Computed values

1. sodium hexafluoroniobate(V) (NaNbF6) [Fm-3m, no. 225]: AM05 volume 19.0 Å³/atom
2. Zr3C2 [P-3m1, no. 164]: PET-MAD-S 1.6 (machine-learned potential) bulk modulus 119 GPa
3. C15 NbCr2 [Fd-3m, no. 227], +1.5% biaxial strain in the (001) plane: BEEF-vdW lowest optical phonon at the zone centre (negative if imaginary) 182.7 cm⁻¹
4. Al4GaNPAs3 [Cm, no. 8]: HSE electron effective mass 0.18 m_e
5. B2 cobalt monosilicide, -1.5% biaxial strain in the (001) plane: r²SCAN density of states within about 0.2 eV of the Fermi level 0.458 states/eV per atom, mean Fermi velocity 2.901 10⁵ m/s, spin polarisation near the Fermi level -60.50 %, largest spin moment on one atom 0.912 μB, energy relative to the unstrained cell 5.105 meV/atom
6. Li3NbO4 [I4/mmm]: GGA-PBEsol lowest optical phonon at the zone centre (negative if imaginary) -132.3 cm⁻¹
7. SrMgAg2 [R-3m, no. 166]: GGA-PBEsol resistivity times mean free path, ρλ (mean over directions) 12.79 10⁻¹⁶ Ω m², resistivity times mean free path, ρλ (in the basal plane) 10.47 10⁻¹⁶ Ω m², resistivity times mean free path, ρλ (along c) 22.90 10⁻¹⁶ Ω m², Poisson's ratio (Hill average) 0.280, longitudinal speed of sound in a polycrystal 3.431 km/s, transverse speed of sound in a polycrystal 1.896 km/s
8. Sr4Au4Bi3Sb [P-43m]: MACE-MPA-0 (machine-learned potential) formation energy -0.71 eV/atom
9. Cu2TlAlSeS3 [P1, no. 1]: r2SCAN+rVV10+SOC formation energy -0.63 eV/atom
10. Ti3Zn2CuGa6 [C2/m, no. 12]: r²SCAN density 7.150 g/cm³, mean distance to the nearest neighbour 2.707 Å, lattice constant a 9.425 Å, lattice constant b 5.539 Å, lattice constant c 6.730 Å, β of the conventional cell 91.39 °
11. Ag2CdSiS3Te [Cm]: GGA-PBEsol volume 23.4 Å³/atom
12. LuScV2O8 [I-4, no. 82]: r²SCAN computed band gap 2.84 eV